Calculated properties

1. gas-phase dissociative electron attachment e⁻ + AlMePh → AlPh⁻ + CH3: ωB97M-V//ωB97X-D3(BJ) (remark: not checked against measurements) thermochemical onset at 0 K 1.63 eV